AgNi2Co3 [P4/mmm] / PBEsol / K_0 201 GPa
BeMn3O6 [R3] / PET-OMat-S (machine-learned potential) / K_0 124 GPa
TaV2N3 [P31m] / PET-OMAD-S (machine-learned potential) / K_0 226 GPa
Cu2InCoSe4 [I-42m] / PET-OMat-S (machine-learned potential) / K_0 67 GPa